Simulation summary

formula  case  functional  remark  C_Q(¹¹⁵In) [MHz]  quadrupolar asymmetry parameter ηQ
amorphous InGaZnO4  In atom (neighbours O at 2.05, 2.06, 2.13 and 2.39 Å; H at 1.91 Å; nearest metal Zn at 3.17 Å; 1.86 Å from the defect) at an O vacancy holding one H (charge +1; as H on metal; the missing O was bonded to 3 In and 1 Ga; nearest metals In at 1.9 Å, In at 2.1 Å, Ga at 2.4 Å, In at 2.4 Å and Ga at 3.3 Å)  HSE06 on r²SCAN geometries  such values missed their lab check, which had only other elements; a learned potential made the glass; includes a lasting rearrangement of the glass  290  0.77